Calculated properties

With DFT-PBEsol, we obtain for monoclinic Au6In2Sb [C2/m, No. 12] a mean distance between the antimony site and the 10 closest atoms of 2.949 Å.